Computed values

AgIrMoW, (001)-cut slab, film thickness ~10 Å, plane indexed on the ordered lattice
functional: PBEsol
calculated band gap: 0.00 eV

AuAg12Sn3 (space group Amm2), Ga substituting for Sn (site 1 of 2), 1 in 6
functional: r2SCAN
lattice constant a: 4.792 Å
lattice constant b: 11.90 Å
lattice constant c: 10.21 Å
mean distance from the doped site to its 12 nearest neighbours: 2.907 Å
change in volume per atom: -1.282 %

CoMo4Nb5 (space group P4/mmm), (110) surface, film thickness 9.0 Å
functional: r2SCAN
mean distance to the nearest neighbour: 2.672 Å
distance between the film's outermost nuclei: 6.749 Å
shortest distance between two atoms: 2.506 Å

Cd2Th (space group P6/mmm), (10-11) surface, film thickness 8.0 Å
functional: r2SCAN
density of states within about 0.2 eV of the Fermi level: 0.812 states/eV per atom

ordered HfSe0.5Te1.5 (space group Pm), 2D slab, 2-layer
functional: HSE06+D3(BJ)
remark: doubtful
calculated smallest direct gap: 0.269 eV

Mo5W4 (space group I4/mmm), Cr_{W} center, 1 in every 12 substituted
functional: PBEsol
substitution energy: 0.37 eV

AuY, (100)-cut slab, about 11 Å thick, with palladium in place of the outermost gold
functional: r2SCAN
calculated band gap: 0.00 eV

Zn2Cd2MgSe5 (space group R3m), Va_{Cd}^0 center (site 1 of 2), relative to the pure elements, supercell of 40 atoms
functional: r2SCAN
formation energy: 3.62 eV

CrMo2W (space group P4/mmm), (110) surface, film thickness 8.7 Å
functional: HSE06
calculated band gap: 0.00 eV

Zr2TiS3Se3 (space group Cm)
functional: HSEsol
calculated smallest direct gap: 1.005 eV

β-TeI, 2D slab, 1-layer
functional: r2SCAN+D3(BJ)
cleavage energy: 0.24 J/m2

Cu2LaO4 (space group I4_1/a), Va_{La}^0 center, relative to the pure elements, supercell of 28 atoms
functional: PBEsol
remark: doubtful
formation energy: 10.14 eV